Simulation summary

| compound | symmetry | functional | result | experiment |
|---|---|---|---|---|
| ZrC2N2S3 | C2/m, monoclinic | a learned potential, which relaxed it where DFT didn't | volume, as a learned potential alone relaxes it 21.35 Å³ per atom; formation energy, as a learned potential alone relaxes it -0.309 eV per atom; energy above rivals, as a learned potential alone relaxes it 414 meV per atom | - |
| PbICl | Pnma | r²SCAN | density 6.27 g/cm³; energy above competing phases 15 meV/atom; cohesive energy 2.86 eV/atom | - |
| CsCl-type AlPd | - | r2SCAN+rVV10 | energy of formation -0.89 eV per atom | AlPd (phase not stated): formation enthalpy = -185 kJ/mol, or -0.958 eV/atom |
| ordered Ge0.5Si0.5P | P3m1, trigonal | r2SCAN+rVV10 | density 3.16 g/cm³; energy above competing phases 56 meV/atom; cohesive energy 4.07 eV/atom | - |
| Ra2SrF6 | Immm | HSE06, of the electrons alone, at long wavelengths | birefringence 0.002; refractive index 1.482 | - |
| orthorhombic zinc monoantimonide | Pbca, orthorhombic | HSE | calculated least direct gap 1.00 eV | - |
| NaCON | R-3c | PBE0 | volume 10.9 Å³ per atom | - |
| Hg2Sr | Imma, orthorhombic | anisotropic Eliashberg theory in PBEsol | superconducting temperature by anisotropic Eliashberg theory 0.8 K | - |